DFT results

* Y3FeNi8 in R-3m: r²SCAN cell volume per atom 14.4 Å³ per atom
* Tl2Ba2Se3 in R-3m: r2SCAN+rVV10 cell volume per atom 35.1 Å³ per atom